First-principles data

Formula; Symmetry; Case; Functional; Remark; Binding energy to the dislocation (positive = attractive) [eV]
cubic Cu; Fm3̄m, no. 225; C interstitial at the (1/2)⟨110⟩ dislocation of 60° character, Burgers vector b = 1/2⟨110⟩, ξ = ⟨110⟩, glide on (111), linear defect density of 1 per 7.6 Å; r2SCAN on PBEsol geometries; this method missed its lab check; 0.43
Ir; Fm-3m; Cu on Ir's site at the 1/2⟨110⟩ edge dislocation, Burgers vector 1/2⟨110⟩, line along ⟨112⟩, glide plane (111), one defect per 9.4 Å of line; r2SCAN on PBEsol geometries; this method missed its lab check in other metals; 0.61